DFT results

RuSi (space group Pm-3m), randomly placed Cl atoms on Si sites, 6.1 per 100 lattice sites, or 12% of the Si sites
functional: r2SCAN on PBEsol geometries
approximate relative contribution of silicon to the PDOS at E_F: 9 %
approximate relative contribution of ruthenium to the PDOS at E_F: 84 %
approximate relative contribution of chlorine to the PDOS at E_F: 7 %

4H-SiC (space group P63mc), B on C's site next to interstitial H, on the quasi-cubic site of C, net spin 1 μB at charge -1 and 0 μB at charge -2
functional: r²SCAN
remark: one charge is never the lowest (negative U); the pair isn't bound at some charges
configuration-coordinate difference ΔQ between the q = -1 and q = -2 equilibrium geometries: 1.75 amu^½ Å
max. atomic displacement, -1/-2: 0.91 angstrom

substrate-free Hf0.5Zr0.5O2 film with a thickness of 6 cation layers, cut parallel to the (010) plane of the polar Pca21 crystal, polar axis c, Hf and Zr in alternate planes, with 2 NH3 taken up on each face per 27 Å² cell
functional: LDA on r2SCAN+rVV10 geometries
remark: not checked against measurements; the bare film is only metastable
ΔE_ads per NH3 vs. the bare slab (exothermic if negative): -1.654 eV

adsorbed Zn(C2H5)F on Pt(111)
functional: rev-vdW-DF2
remark: this method missed its lab check on binding energies
Gibbs adsorption energy within the harmonic approximation at 200 °C and 10 Pa: 0.05 eV
Gibbs adsorption energy within the harmonic approximation at 300 °C and 10 Pa: 0.29 eV
Gibbs adsorption energy within the harmonic approximation at 400 °C and 10 Pa: 0.53 eV

baddeleyite-type HfO2, complex of Lu on the Hf site and Zr on the Hf site, charge 0, spin 1/2, about C1 symmetry, nucleus: O with 3 Hf at 2.04 to 2.20 Å, 2.69 Å from the atom with the most spin
functional: HSE06
principal component of A(¹⁷O) with the smallest absolute value: -0.51 MHz
intermediate-magnitude principal value of the ¹⁷O hyperfine tensor: -1.01 MHz
¹⁷O HFC principal value A_ii (greatest in magnitude): -33.6 MHz
core contribution to the ¹⁷O Fermi contact term: 9.20 MHz

product complex of the gas-phase protolysis Rh(CH2CHCHCH2)Cp + CH3SH → Rh(CH2CHCHCH2)(CH3S) + CpH, singlet
functional: ωB97X-D3(BJ)
length of the Rh–C bond that is cleaved in the reaction: 2.14 angstrom
Mayer bond index of the Rh-C bond that the reaction cleaves: 2.24
length of the H–S bond that is cleaved in the reaction: 2.62 angstrom
Mayer bond index of the H-S bond that the reaction cleaves: 0.00
Rh-S internuclear distance for the bond formed in going from reactants to products: 2.39 angstrom
Rh–S Mayer BO (bond made in the reaction): 0.84

α-quartz GeO2 (space group P3_121, No. 152), H in an interstitial position, net spin 1 μB at charge 0 and 0 μB at charge -1
functional: HISS
remark: one charge is never the lowest (negative U); one vibration describes it poorly; such barriers missed their lab check, and real ones can be far lower
classical electron capture barrier at charge 0 from the configuration coordinate diagram: 0.05 eV
E_b (Marcus), electron capture, q = 0: 0.07 eV
classical hole-capture energy barrier from the crossing of the configuration-coordinate curves, initial charge -1: 1.61 eV
Marcus barrier height for hole trapping at the defect with charge -1: 0.74 eV

orthorhombic ordered Mg0.5Zn0.5O (space group Pmc2_1, No. 26), Nb on the Zn site, an ordered alloy, with the pure elements as reservoirs
functional: r2SCAN with HSE06 band edges
remark: an unsure finite-size correction; not checked against measurements
defect formation energy at mid-gap: -2.32 eV
preferred defect charge q with the electron chemical potential at mid-gap: 3 e

non-crystalline In–Ga–Zn oxide with [In]:[Ga]:[Zn] = 1:1:4, hydroxyl's O at interstitial H (charge +1)
functional: LAK with a full core hole on r2SCAN geometries
remark: such values missed their lab check; a learned potential made the glass; most sites include a lasting rearrangement of the glass
O K-edge XAS onset energy averaged over the 5 sites coordinated by 3 Zn (at a cross section of 0.25 Mb, broadened by 1 eV, aligned to the experimental ZnO peak): 533.65 eV
centroid of the O K-edge X-ray absorption spectrum between 528 and 548 eV, broadened by 1 eV, aligned to the experimental peak of ZnO and averaged over 23 sites: 539.49 eV
normalized first moment of the O K-edge XAS over 528–548 eV (1 eV broadening, energy axis aligned to the experimental ZnO peak, lowest of 23 sites): 539.06 eV
centre of gravity of the oxygen K-edge X-ray absorption from 528 to 548 eV, with 1 eV broadening and the energy scale set by the measured ZnO peak, largest of 23 site values: 539.92 eV
site-to-site scatter of the normalized first moment of the O K-edge absorption spectrum (1σ, 23 sites): 0.23 eV
centroid of the O K-edge X-ray absorption spectrum from 528 to 548 eV, broadened by 1 eV, aligned to the experimental peak of ZnO and averaged over the 4 O sites coordinated by 1 Ga and 2 Zn: 539.58 eV

indium gallium oxide (amorphous, 3 In per 1 Ga), Ga atom (with a share of the trapped electrons; neighbours O at 1.88, 1.88 and 2.00 Å; nearest metal In at 2.67 Å; 1.7 Å from the defect) at an O vacancy holding one H (charge -1; as H on metal; the missing O was bonded to 3 In and 1 Ga; nearest metals Ga at 1.7 Å, In at 1.9 Å, In at 2.4 Å, In at 2.5 Å and In at 3.6 Å)
functional: LAK ΔSCF on r2SCAN geometries
remark: not checked against measurements; a learned potential made the glass; it may ionize in a larger cell; metals trap two of the electrons, and in HSE06 such forms are almost never as stable as charge +1; without the cell's charged background, about 0.2 eV higher per unit of positive charge
gallium 2p core-level binding energy minus its mean value in the film without defects: -0.36 eV

adsorbed BCl2 on Rh(100)
functional: r2SCAN+rVV10//rev-vdW-DF2
remark: the same calculation in rev-vdW-DF2 missed its lab check; some starts fell apart, so it may be short-lived
formation energy referenced to gas-phase HCl, BH3 and H2: -3.77 eV

wurtzite AlN (space group P6_3mc, No. 186), complex of Ge on the Al site and Zr on the Al site, charge -1, spin 1/2, about Cs symmetry, nucleus: N with 3 Al at 1.86 to 1.90 Å and 1 Ge at 2.00 Å, 2.95 Å from the atom with the most spin
functional: DD-PBE0 on HSE06 geometries
isotropic ¹⁴N hfcc: 1.39 MHz
¹⁴N anisotropic hyperfine constant b (A∥ = a + 2b): 0.93 MHz
quadrupolar coupling constant C_Q for nitrogen-14: 0.90 MHz
spin density integrated over the atom's Voronoi cell: 0.028 electrons

gallium zinc oxide (amorphous, 2 Ga per 1 Zn), Ga atom (bonded to 4 O; 3.81 Å from the defect) at an O vacancy holding one H (charge +1; as H on metal; the missing O was bonded to 2 Ga and 1 Zn; nearest metals Ga at 1.8 Å, Zn at 2.1 Å, Ga at 2.7 Å, Ga at 3.6 Å and Ga at 3.6 Å)
functional: LAK on r2SCAN geometries
remark: such values missed their lab check; a learned potential made the glass
⁷¹Ga quadrupole coupling C_Q (eQV_zz/h): -12.4 MHz

gas-phase reaction Ru(cyclo[CHCHCHCHN])(EtCp) + Si(NH2)4 → Ru(cyclo[CHCHCHCHN])(NH2) + Si(NH2)3(cyclo[C(CH2CH3)CHCHCHCH]), second reactant: a molecular model of an amino group; surface modeled: silicon nitride
functional: r2SCAN-D4//ωB97X-D3(BJ)
remark: not checked against measurements
enthalpy of the singlet transition state for step 1 of 2 relative to the separated reactants at 298 K: 246.1 kJ/mol

rhombohedral AlLaO3, vanadium on the Al site, in its lowest form at each charge
functional: HSE06
remark: not checked against measurements
E(2+/1+) - E_VBM: 1.61 eV

wurtzite GaN, Os on the Ga site, charge +2, spin 1/2, about Cs symmetry
functional: DD-PBE0 on HSE06 geometries
combined contribution of all gallium atoms to the net spin magnetisation: 0.08 electrons
combined contribution of all nitrogen atoms to the net spin magnetisation: 0.30 electrons
combined contribution of all osmium atoms to the net spin magnetisation: 0.61 electrons